First-principles data

At the PET-OMat-S (machine-learned potential) level, TiNiGe [P4/nmm, no. 129] shows a bulk modulus of 146 GPa. According to EAM (force field), MoNi6Al [P4/mmm] has a bulk modulus of 130 GPa. At the r2SCAN level, BaPd₂ [P6/mmm, no. 191] shows a bulk modulus of 60 GPa. At the SevenNet-l3i5 (machine-learned potential) level, Cs2Mn4Se3S [Amm2] (remark: not the ground state; doubtful: it relaxed to a cell whose proportions differ from the given one's by over 8%) shows a bulk modulus of 23 GPa. According to PBEsol, Pd₄CuGaP [P4/mmm, no. 123] has a bulk modulus of 184 GPa. According to SevenNet-l3i5 (machine-learned potential), ZrNiCuAl [P-6m2, no. 187] has a bulk modulus of 130 GPa. According to PET-OMat-S (machine-learned potential), CoCuSn₂ [P-3m1, no. 164] has a bulk modulus of 96 GPa. According to SevenNet-0 (machine-learned potential), Sc₄N₂SbTe [P-6m2, no. 187] has a bulk modulus of 107 GPa. At the PBEsol level, LaTi₂Ga₄ [I4/mmm, no. 139] shows a bulk modulus of 95 GPa. At the PBEsol level, Ga₂Al₂P₃Sb [C2, no. 5] shows a bulk modulus of 75 GPa. At the HSE06 level, BaMgGa3 [I-4m2] shows a bulk modulus of 45 GPa. According to PBEsol, Ag₃SbS₂Se₂ [C2, no. 5] has a bulk modulus of 39 GPa. According to PBEsol, Ti₄VC₄ [I4/m, no. 87] has a bulk modulus of 224 GPa. At the PBEsol level, BaCuAl2 [R-3m] shows a bulk modulus of 48 GPa. At the PBEsol level, Ba₂HFBr₂ [P-4m2, no. 115] shows a bulk modulus of 39 GPa. At the PET-OMat-S (machine-learned potential) level, In₂GaAlSb₄ [Amm2, no. 38] shows a bulk modulus of 41 GPa. According to PET-OMat-S (machine-learned potential), Ta₆TiVCo₄ [Amm2, no. 38] has a bulk modulus of 204 GPa. According to PET-MAD-S 1.6 (machine-learned potential), CuAgZnGeS₄ [I-4, no. 82] has a bulk modulus of 70 GPa. According to PET-OMAD-S (machine-learned potential), Ta3Nb [Cmcm] has a bulk modulus of 168 GPa. According to HSE06, MgAu₂Al [P4/mmm, no. 123] has a bulk modulus of 112 GPa. According to Stillinger-Weber (force field), Cd2Hg3Te5 [R3m] has a bulk modulus of 42 GPa. According to SevenNet-l3i5 (machine-learned potential), Ba₂CaPbTe₄ [P2/m, no. 10] has a bulk modulus of 30 GPa. According to HSE06, MoNiAl₂ [P4/mmm, no. 123] has a bulk modulus of 179 GPa. According to SevenNet-0 (machine-learned potential), LaZnAs [P3m1, no. 156] has a bulk modulus of 65 GPa. At the PET-OMat-S+D3(BJ) (machine-learned potential) level, Sr₆SbAs₂Br₃ [C2/m, no. 12] shows a bulk modulus of 28 GPa. At the PBEsol level, Lu₂ScCo₃C₆ [C2, no. 5] shows a bulk modulus of 193 GPa. According to PET-OMAD-S (machine-learned potential), Nb₂Mo₄IrAl [Pm, no. 6] has a bulk modulus of 223 GPa. At the LDA level, NaCaP [F-43m, no. 216] shows a bulk modulus of 43 GPa. According to PET-OMat-S (machine-learned potential), WRuNi₂ [P4/mmm, no. 123] has a bulk modulus of 248 GPa. At the PBEsol level, La2W4PbSiGe2C2 [I4mm] shows a bulk modulus of 167 GPa. At the SevenNet-0 (machine-learned potential) level, TiAuIn2 [P4/mmm] shows a bulk modulus of 91 GPa. According to SevenNet-l3i5 (machine-learned potential), YInSe₂ [R3m, no. 160] has a bulk modulus of 30 GPa.